Computed values

Experiment gives SiO2 (quartz, P3121) a mean surface energy of 0.78 J/m² (powder). When an α-quartz silica(0001) slab (12.9 Å film) is calculated with SCAN (remark: doubtful: it includes the strain energy of another functional's geometry), the E_surf is 2.45 J/m2.
When a Mg₂Ge₃O₈(100) slab in C2/m (9.7 Å film) is calculated with PBE+D3(BJ) (remark: doubtful: it includes the strain energy of another functional's geometry), the E_surf is 1.25 J/m2.
We ran PBE on an AlBAs₂(112̄0) slab in R3m (12.8 Å film) (remark: doubtful: it includes the strain energy of another functional's geometry) and found that its E_surf is 0.43 J/m2.
We ran PBEsol on an orthorhombic yttrium manganite(100) slab in Pnma (5.6 Å film) and found that its E_surf is 1.06 J/m2.
When a δ-hafnium nitride(001) slab (11.3 Å film) is calculated with PBE, the E_surf is 1.43 J/m2.
When the (001) surface of reidite (ZrSiO4) in I41/a (5.3 Å film) is calculated with rigid-ion Morse (force field), the E_surf is 1.68 J/m2.
We ran rigid-ion Morse (force field) on a Sr₃Ca₂O₅(010) slab in C2/m (7.0 Å film) and found that its E_surf is 1.16 J/m2.
When a D022 niobium trialuminide(100) slab (7.7 Å film) is calculated with PBEsol, the E_surf is 2.21 J/m2.